Computed values

TaNi6Al (space group P6_3/mmc, hexagonal), Ge interstitial by r²SCAN (remark: with the framework broken) -> interstitial germanium binding energy -4.18 eV
Al8Ge (space group I4/mmm), interstitial Ge by r²SCAN (remark: sensitive to the k-mesh, with the framework broken) -> interstitial germanium binding energy -2.29 eV